{"formula": "Pd9Si2", "sg": "Pnma", "case": "at 300 K", "xc": "r2SCAN", "cubic-to-harmonic force ratio in percent at classical thermal displacements": 20, "percentage contribution of four-phonon processes to the scattering of heat-carrying phonons": 8, "percent of lattice heat conduction due to interband phonon tunneling": 34}
{"formula": "LaS₆Y₃", "sg": "P2₁/m, #11", "case": "temperature: 600 K", "xc": "r2SCAN", "cubic-to-harmonic force ratio in percent at classical thermal displacements": 24, "percentage contribution of four-phonon processes to the scattering of heat-carrying phonons": 8, "percent of lattice heat conduction due to interband phonon tunneling": 17}
{"formula": "BiInO3", "sg": "R3c", "case": "at 300 K", "xc": "r2SCAN", "cubic-to-harmonic force ratio in percent at classical thermal displacements": 16, "percentage contribution of four-phonon processes to the scattering of heat-carrying phonons": 11, "percent of lattice heat conduction due to interband phonon tunneling": 11}
{"formula": "BBa₂Cl₁₇Zr₆", "sg": "I4/m, #87", "case": "temperature: 300 K", "xc": "r2SCAN+rVV10", "cubic-to-harmonic force ratio in percent at classical thermal displacements": 17, "percentage contribution of four-phonon processes to the scattering of heat-carrying phonons": 17, "percent of lattice heat conduction due to interband phonon tunneling": 23}